| Crystal | Symmetry | Method | Remark | Result |
|---|---|---|---|---|
| LaIrAs2 | R-3m | LDA | doubtful: it includes the strain energy of another functional's geometry | heat of formation -0.94 eV atom⁻¹ |
| BaNiCu2 | R-3m | HSE12s+SOC | - | electronic density of states near the Fermi level (within about 0.2 eV) 0.392 states/eV per atom; ⟨vF⟩ 5.667 10⁵ m/s |
| orthorhombic Y₂AuCu | #38 | LDA | - | V/N 21.4 A^3/atom |
| rhombohedral BaMg₂Bi₂O₈ | #148 | PET-OMat-S+D3(BJ) (machine-learned potential) | - | single-crystal elastic constant C44 27.66 GPa; Poisson's ratio (Voigt–Reuss–Hill average) 0.259; isotropic aggregate VP 3.835 km s⁻¹; polycrystalline shear wave velocity 2.186 km s⁻¹; elastic Debye temperature θD 294.5 K |